Calculated properties

When Bi1 Zr5 (space group Cmmm, No. 65) is calculated with r²SCAN, the average imaginary part of the interband relative permittivity (800–2500 nm) is 47.